r²SCAN predicts that SrCa(CO3)2 (R-3, No. 148) has a formation enthalpy of -2.43 eV per atom.

r2SCAN+rVV10 predicts that LuAgSe2 (P-421m, No. 113) has a formation enthalpy of -1.36 eV per atom.

r2SCAN+U gives Na2FeF6 (P-31m, No. 162) a formation enthalpy of -2.55 eV per atom.

r²SCAN gives full-Heusler LiPd2Ge a formation enthalpy of -0.58 eV per atom.

r²SCAN predicts that AgO (P42/mmc, No. 131) has a formation enthalpy of -0.15 eV per atom. As measured, Ag2O2 (P21/c) has a formation enthalpy of -24.28 kJ/mol.

r²SCAN predicts that Zn4TlP3 (P4/mmm) has a formation enthalpy of -0.19 eV per atom.

r²SCAN gives LiRh4S8 (P-3m1, No. 164) a formation enthalpy of -0.58 eV per atom.

r²SCAN gives NbB3 (R-3m, No. 166) a formation enthalpy of -0.43 eV per atom.

HSE predicts that CsLiZnO2 (I-4m2, No. 119) has a formation enthalpy of -1.53 eV per atom.

r²SCAN gives GdAg3 (Pm-3m, No. 221) a formation enthalpy of -0.01 eV per atom.

r2SCAN+rVV10 gives Ca2BiH (P4/nmm) a formation enthalpy of -0.96 eV per atom.

r²SCAN predicts that HoRu2Si2 (I4/mmm, No. 139) has a formation enthalpy of -0.97 eV per atom.

r²SCAN predicts that MnPdAu (P4/nmm, No. 129) has a formation enthalpy of -0.34 eV per atom.

r²SCAN predicts that NiP2 (Pnnm, No. 58) has a formation enthalpy of -0.44 eV per atom. Experimentally, NiP2 (C2/c) has a formation enthalpy of -40 kcal/mol (298 K).

r2SCAN+rVV10 gives LaNbO4 (I41/a) a formation enthalpy of -3.47 eV per atom.

GGA-PBE predicts that Tl2SnS3 (Cmcm, No. 63) has a formation enthalpy of -0.40 eV per atom.

GGA-PBE predicts that Rb2NaYF6 (Fm-3m, No. 225) has a formation enthalpy of -3.32 eV per atom.

r²SCAN gives Y3Pt4Si4 (Immm) a formation enthalpy of -1.17 eV per atom.

r²SCAN predicts that BaLaV2O6 (P4/mmm, No. 123) has a formation enthalpy of -3.15 eV per atom.

r²SCAN predicts that NbNi6Al (P4/mmm, No. 123) has a formation enthalpy of -0.37 eV per atom.

r2SCAN+U gives CoV2O6 (C2/m) a formation enthalpy of -2.09 eV per atom.

r²SCAN gives FeBe3 (P63/mmc, No. 194) a formation enthalpy of -0.10 eV per atom.

r2SCAN+rVV10 gives RbNaPbSe2 (I-4m2, No. 119) a formation enthalpy of -0.94 eV per atom.

GGA-PBE gives CaPd2Sb (Fm-3m, No. 225) a formation enthalpy of -0.69 eV per atom.

GGA-PBE gives Ca2IrH5 (P4/nmm, No. 129) a formation enthalpy of -0.62 eV per atom.

r²SCAN predicts that V3BrCl5 (P31m, No. 157) has a formation enthalpy of -1.65 eV per atom.

r2SCAN+rVV10 gives K2Pt3O8 (R-3m, No. 166) (non-spin-polarized) a formation enthalpy of -0.92 eV per atom.

GGA-PBE predicts that BaAu2In (Cmcm, No. 63) has a formation enthalpy of -0.55 eV per atom.

rev-vdW-DF2 gives BeTe2 (P-421m) a formation enthalpy of -0.17 eV per atom.

r²SCAN gives VFeB3 (Cmcm, No. 63) a formation enthalpy of -0.57 eV per atom.

r2SCAN+rVV10 predicts that Rb2HgO2 (P42/mcm, No. 132) has a formation enthalpy of -1.08 eV per atom.

GGA-PBE gives Cs5GdTe4 (Pmmn, No. 59) a formation enthalpy of -1.15 eV per atom.